DFT results

When NiAl₅ (C2/m) is calculated with PBE, the shortest interatomic distance d_min is 2.624 Å.
We ran PBEsol on a neutral Zr antisite on the Hf site (ZrHf) in HfZrC₂ (R3̄m) (+1% biaxial strain in the (0001) plane (cubic {111}), 32-atom supercell) and found that its DOS within ~0.4 eV of E_F is 0.162 states/eV per atom.
We ran r2SCAN on a neutral Ru antisite on the Ta site (RuTa) in Ti₂TaNbRu₄ (R3̄m) (supercell size: 32 atoms) and found that its average displacement of first-nearest-neighbor atoms away from the defect site is 0.118 Å and its largest displacement magnitude among host-lattice atoms is 0.206 Å.
When an Y atom occupying a Zr lattice site (YZr) (4-fold site) in HfZr₃O₈ (P4̄2m) (with 16.7% yttrium) is calculated with r2SCAN, the theoretical maximum bandgap in the neighbourhood of the Fermi energy is 4.628 eV and the theoretical energy gap between occupied and unoccupied states is 0.000 eV.
When Cu₅Zn (P3̄m1) is calculated with BLYP, the DOS within ~0.2 eV of E_F is 0.282 states/eV per atom.
We ran r²SCAN+D4 on a (100)-oriented surface of InI (Cmcm) (film 9.5 angstroms in thickness) (remark: doubtful: it includes the strain energy of another functional's geometry) and found that its surface energy γ is 0.20 J m⁻².
When a (010)-oriented surface of HfZrTiN₃ (Imm2) (film 4.4 angstroms in thickness) is calculated with PBE, the work function is 1.92 eV.
We ran PET-OMat-S (machine-learned potential) on Ba₂SrSi₆ (P3̄m1) and found that its ΔE_f is -0.34 eV/atom.
When Ba6N2AsP (Fm-3m) is calculated with WC, the ΔE_f is -0.74 eV/atom.
When In₃Al₂P₅ (R3m) is calculated with PBEsol, the ΔE_f is -0.32 eV/atom.
When a 2D slab of InTe (P6̄m2) (1-layer) is calculated with PBEsol, the electron affinity χ is 3.95 eV.
We ran rev-vdW-DF2 on a 2D slab of PbGeS₃ (P2₁/c) (2-layer-thick film) and found that its cleavage energy is 0.42 J m⁻².